| crystal | symmetry | theory | N(EF) [per eV per atom] |
|---|---|---|---|
| Ni5IrTe12 | C2/m | r²SCAN+rVV10 | 0.46 |
| LaNiRuP2 | I-4m2 | DFT-r2SCAN | 0.67 |
| YZrZn3 | Cmcm | DFT-r2SCAN | 0.77 |
| Mg2CoAuN | P4/mmm | DFT-r2SCAN | 0.24 |
| Y8InSb3Te4 | R-3m | r²SCAN+rVV10 | 0.30 |
| Ag3Ga3Sn | P63/mmc | DFT-r2SCAN | 0.42 |
| La2CuIn3 | Pmm2 | DFT-r2SCAN | 0.59 |
| Zr2Cu2Al3 | Cmcm | DFT-r2SCAN | 0.29 |
| CeRhC2 | P43 | DFT-r2SCAN | 0.25 |
| LaYCo2 | Pmc21 | DFT-r2SCAN | 0.45 |
| CsTlAgTe2 | C2/m | r²SCAN+rVV10 | 0.15 |
| Ca2RhPtP2 | Pmc21 | DFT-r2SCAN | 0.67 |
| TiNbPdAl | P4mm | DFT-r2SCAN | 0.40 |
| Sc2MgIr2 | Immm | DFT-r2SCAN | 0.51 |
| Sc4Mo2Al3C3 | C2/c | DFT-r2SCAN | 0.41 |
| CuAgAl | I4mm | DFT-r2SCAN | 0.20 |